First-principles data

[r2SCAN+rVV10 shifted to the HSE06 gap] Li2Tl3InBr6 [C2/m]: calculated onset above band gap = 0.20 eV, onset of direct absorption at 10 per μm = 3.20 eV, direct absorption at 589 nm = 0.00 per μm, efficiency of an ideal solar cell 0.5 μm thick by direct absorption = 11.4 %
[r²SCAN] TiAg2BaO4 [I222]: field gradient Vzz (Ag) = 14.0 ×10²¹ V/m², field gradient's asymmetry (Ag) = 0.84, field gradient Vzz (Ba) = -8.46 ×10²¹ V/m², field gradient's asymmetry (Ba) = 0.34, quadrupole coupling size (Ba) = 48.3 MHz, highest NQR line (Ba) = 24.6 MHz
[r²SCAN] Sn4Ga2Ba3 [C2/m]: states at Fermi level with spin-orbit coupling = 0.50 per eV per atom
[r²SCAN] Ga2ZnAu4 [R-3m]: wavelength (dip in reflectance) = 480 nm, reflectance (dip in reflectance) = 67 %
[r²SCAN] PtNi4W [F-43m]: unscreened plasma energy of free electrons = 3.34 eV, lowest plasmon = 17.54 eV, plasmonic quality −ε1/ε2 at 633 nm = 0.18, sunlight absorbed by an opaque piece = 33 %, daylight through a 10 nm film = 11 %, mean interband ε2 from 800 to 2500 nm = 71
[HSE] TiAm2O4 [I4/mmm]: calculated band gap = 0.21 eV
[r²SCAN] Al4NiMn3 [Pmmm]: field gradient Vzz (Ni) = 4.64 ×10²¹ V/m², field gradient's asymmetry (Ni) = 0.16, quadrupole coupling size (Ni) = 18.2 MHz, highest NQR line (Ni) = 9.12 MHz
[r²SCAN] AuPd3P8 [R-3]: resistivity times mean free path along worst axis = 25.1 ×10⁻¹⁶ Ω m²
[r²SCAN] Pt4NiCo [P4/mmm]: nearest neighbours (Ni–Pt) = 2.60 Å, nearest neighbours (Co–Pt) = 2.63 Å
[r²SCAN] ZnReTi2 [P4/mmm]: permittivity at 633 nm (ε1) = 11, permittivity at 633 nm (ε2) = 20
[r2SCAN+rVV10] C12H17IO3 [P2_1]: energy of formation = -0.25 eV/atom
[r²SCAN] In3PdK3O8 [R-3m]: energy above hull = 0.0 meV/atom, cohesive energy = 4.03 eV/atom, density = 5.16 g/cm³
[r²SCAN] Mg2Pt3Ga5 [Cmc21]: electrons per atom (filled shells, Pt 5d) = 9.1, band centre from the Fermi level (filled shells, Pt 5d) = -3.96 eV, electrons per atom (filled shells, Ga 4s) = 1.2, band centre from the Fermi level (filled shells, Ga 4s) = -6.82 eV, electrons per atom (filled shells, Ga 4p) = 2.3, band centre from the Fermi level (filled shells, Ga 4p) = -3.97 eV
[r²SCAN] IrNi3Ca2 [R-3m]: sizes of spin moments (with spin-orbit coupling, Ni) = 0.19 μB, net spin moment (with spin-orbit coupling) = 0.51 μB per formula unit
[r2SCAN+U] NiOsF6 [R-3]: net moment = 0.00 μB/atom
[r²SCAN] RbH5P2O8 [C2/c]: calculated band gap = 6.48 eV
[r²SCAN] Sn2Mg3La [C2/m]: elastic constant (C46) = 13.8 GPa
[r2SCAN shifted to the HSE06 gap] BaCaSc2F10 [I4/mmm]: refractive index at long wavelengths = 1.56, electronic permittivity = 2.45, refractive index at 589 nm = 1.57, birefringence at long wavelengths = 0.025, birefringence at 589 nm = 0.026, Abbe number = 87
[r²SCAN] Mg4GaSn2 [I4/mmm]: electrons per atom (filled shells, Ga 4s) = 1.7, band centre from the Fermi level (filled shells, Ga 4s) = -5.73 eV, electrons per atom (filled shells, Ga 4p) = 2.9, band centre from the Fermi level (filled shells, Ga 4p) = -2.83 eV, electrons per atom (filled shells, Sn 5s) = 1.7, band centre from the Fermi level (filled shells, Sn 5s) = -7.33 eV
[r²SCAN] Pt4La2LiGe3 [P-4m2]: interband ε2 (3 eV) = 8.8, interband ε2 (5 eV) = 8.2
[r2SCAN+rVV10] Tl7Sb2 [Im-3m], Mössbauer signal from 121Sb nuclei: isomer shift against InSb (Sb) = -1.83 mm/s
[r2SCAN+rVV10] LaAuSb2 [P4/nmm]: reflectance (450 nm) = 55 %, reflectance (550 nm) = 57 %, reflectance (633 nm) = 51 %, reflectance (650 nm) = 50 %
[r²SCAN] Cu2Pd6Ti [C2/m]: energy of formation = -0.33 eV/atom
[r²SCAN] Ba6Ag5In [Immm]: plasma frequency = 2.89 eV, rms Fermi velocity = 3.64 ×10⁵ m/s, resistivity times mean free path = 23.3 ×10⁻¹⁶ Ω m², lowest plasma frequency = 2.65 eV, highest plasma frequency = 3.23 eV, resistivity times mean free path along best axis = 19.3 ×10⁻¹⁶ Ω m²
[r2SCAN+rVV10] 1T-VSeS: colour CIELAB (L*) = 73, colour CIELAB (a*) = -1, colour CIELAB (b*) = 14, colour CIELAB (C*) = 14
[r2SCAN+rVV10] Cd2Ba5Sb5F [Cmcm]: shear modulus = 24.0 GPa, Young's modulus = 59.4 GPa, Poisson ratio = 0.24, density = 5.80 g/cm³, hydrostatic bulk modulus = 37.6 GPa, universal anisotropy index = 0.34
[r²SCAN] NbCoPt6 [C2/m]: nearest neighbours (Pt–Pt) = 2.74 Å, nearest neighbours (Nb–Pt) = 2.76 Å, nearest neighbours (Co–Pt) = 2.77 Å
[r²SCAN] Ru2TiSr6O12 [C2/m]: bulk modulus = 142 GPa
[r2SCAN+rVV10] TiSeS [P2/m]: interband ε2 (3 eV) = 5.2, interband ε2 (5 eV) = 8.5
[r2SCAN+U] Fe10OF19 [Amm2]: volume = 12.1 Å³/atom
[r²SCAN] Y3CaSe4 [Cmmm]: unscreened plasma energy of free electrons = 4.92 eV, least unscreened plasma energy over polarisations = 4.60 eV, lowest plasmon = 2.39 eV, width of clear window above plasmon = 1.09 eV, plasmonic quality −ε1/ε2 at 633 nm = 1.6, sunlight absorbed by an opaque piece = 38 %
[r²SCAN] RuMn3 [Immm]: bulk modulus = 129 GPa